Al(C2H5)2Cl adsorbed on Al/Ru-terminated RuAl(110) by optB88-vdW//rev-vdW-DF2 (remark: the same calculation in rev-vdW-DF2 missed its lab check; some starts fell apart, so it may be short-lived) -> E_ads (negative if bound) -2.29 eV, formation energy relative to Al(s), CH₄(g), HCl(g) and H₂(g) -0.79 eV
Cu(acac)2 adsorbed on Al-terminated θ-CuAl2(001) precovered with 5.5 C2H5 per nm², 1.83 nm² cell, acac: acetylacetonate by r2SCAN+rVV10//rev-vdW-DF2 (remark: the same calculation in rev-vdW-DF2 missed its lab check on clean surfaces; the surface itself rearranges; the layer rearranges into a higher form than its reference, and a lower one may exist; an adsorbed state may be short-lived; it may split as it lands) -> E_ads (negative if bound) -1.21 eV
ZnEt2 adsorbed on AlN(0001), with OH on three in four of the top Al atoms and H2O on the rest, coverage 1.00 per nm², intact by r2SCAN+rVV10 (remark: not checked against measurements; the slab has an unscreened polarization field; the surface is metastable, as it has a lower form) -> adsorption energy E_ads (negative = exothermic) -0.81 eV
CH3 adsorbed on Al-terminated Al3Ti(110) precovered with 10.0 Cl per nm², 1.4 nm² cell by optB88-vdW//rev-vdW-DF2 (remark: the same calculation in rev-vdW-DF2 missed its lab check on clean surfaces; the surface itself rearranges; the layer rearranges into a lower form than its reference; an adsorbed state may be short-lived; may include a further rebuilding of the surface) -> E_ads (negative if bound) -1.32 eV, change in adsorption energy relative to the clean surface (positive = weaker binding) 0.63 eV
MoI₄* on CO-precovered Mo(110), 10.7 CO nm⁻², 1.12 nm² cell by rev-vdW-DF2 (remark: this method missed its lab check on clean surfaces; an adsorbed state may be short-lived; it may split as it lands; a ligand has nearly left the adsorbed molecule) -> E_ads (negative if bound) -1.30 eV
atomic zinc adsorbed on ruthenium (0001) with zinc preadsorbed at 15.7 atoms/nm², 1.02 nm² cell by RPBE//rev-vdW-DF2 (remark: the same calculation in rev-vdW-DF2 missed its lab check on clean surfaces) -> E_ads (negative if bound) -0.13 eV, change in adsorption energy relative to the clean surface (positive = weaker binding) 1.05 eV
SF6 adsorbed on bare monoclinic HfO2(001), coverage 0.95 per nm², intact by r2SCAN+rVV10 (remark: not checked against measurements; the surface is metastable, as it has a lower form) -> adsorption energy E_ads (negative = exothermic) -0.45 eV
RhH(PF3)4 adsorbed on Rh(111) precovered with 7.6 O per nm², 1.57 nm² cell by RPBE//rev-vdW-DF2 (remark: the same calculation in rev-vdW-DF2 missed its lab check on clean surfaces; an adsorbed state may be short-lived; it may split as it lands; the layer has a lower arrangement that the search missed; the search may have missed a lower arrangement of the layer) -> E_ads (negative if bound) 0.35 eV